Q: What does r2SCAN give for the ruthenium bismuth selenide RuBiSe [P21/c]?
A: The ⟨d_NN⟩ (Bi site, 4-fold coordination) is 2.773 Å.

Q: What does vdW-DF3-opt1 give for MoN (molybdenum mononitride) [P63/mmc]?
A: The density of states N(E) averaged over approximately E_F ± 0.2 eV is 0.383 states/eV per atom.

Task: estimate the optB88-vdW result for HgZn3STe3 [R3m].
Answer: enthalpy of formation -0.40 eV/atom

Task: estimate the AM05 result for SnIr3Ti3Li3Si2 [Imm2].
Answer: enthalpy of formation -0.79 eV/atom

Task: estimate the PET-OMAD-S (machine-learned potential) result for Pt2Si [I4/mmm] (+2.4% biaxial strain in the (100) plane) (remark: doubtful).
Answer: strain energy E_s 9.825 meV/atom and mean in-plane stress (negative in compression) 3.927 GPa

Task: estimate the r2SCAN+D3(BJ) result for ZrSe2Br2 [C2/m].
Answer: average volume per atom 27.6 Å^3/atom

Q: What does PET-MAD-S 1.6 (machine-learned potential) give for Zn3HgSeTe3 [R3m] (2 GPa)?
A: The average volume per atom is 27.5 Å^3/atom.

Task: estimate the PBEsol result for the cesium rubidium telluride CsRbTe [F-43m].
Answer: average volume per atom 53.5 Å^3/atom

Task: estimate the r2SCAN result for the lead indium nitride PbInN [P4/nmm].
Answer: ρ 9.048 g/cm^3, ⟨d_NN⟩ 2.174 Å, a-axis length 3.934 Å, cell parameter along the c axis 7.971 Å and ⟨d_NN⟩ (Pb site, 5-fold coordination) 2.689 Å

Task: estimate the optB88-vdW result for the rubidium sodium calcium fluoride Rb2NaCaF6 [Fm-3m] (6 GPa).
Answer: average volume per atom 15.6 Å^3/atom

Q: What does PBEsol give for Rh2PtAl3 [P4/mmm]?
A: The density of states N(E) averaged over approximately E_F ± 0.2 eV is 0.430 states/eV per atom, the unscreened plasma energy averaged over polarisation directions is 5.532 eV, the bare in-plane plasma frequency ω_p,ab is 6.140 eV, the bare c-axis plasma frequency ω_p,c is 4.050 eV, the (ρλ)_avg over directions is 10.95 10⁻¹⁶ Ω m² and the ab-plane ρ × λ is 8.420 10⁻¹⁶ Ω m².

Q: What does r2SCAN give for GaIn2AsSb2 [P-4m2]?
A: The enthalpy of formation is -0.27 eV/atom.